| crystal | symmetry | case | theory | net magnetization [μ_B/atom] | observed |
|---|---|---|---|---|---|
| La2TiGaO6 | P4/mmm, tetragonal | - | PBE | 0.05 | - |
| LaCrAsS | P4/nmm, tetragonal | - | PBE | 0.00 | - |
| TaMnGa2 | Cmmm, orthorhombic | - | PBE | 0.65 | - |
| LaFeO3 (lanthanum orthoferrite) | Pm-3m, cubic | - | vdW-DF-C09 | 0.54 | LaFeO3 (orthorhombic perovskite, Pnma): saturation moment per atom = 0.0088 μB (single crystal, in a saturating field, weak ferromagnetic moment of canted antiferromagnet) |
| Li3Ni3SiO8 | P2/m, monoclinic | - | r2SCAN | 0.07 | - |
| OsFe5Pt2 | Cmmm, orthorhombic | - | PBE | 1.45 | - |
| LiMnPO4 (LMP) | I-4, tetragonal | in the unit cell of LiCoPO4 | PBEsol | 0.71 | - |
| RbCo9Au5 | P6_3/mmc, hexagonal | - | PBE | 1.12 | - |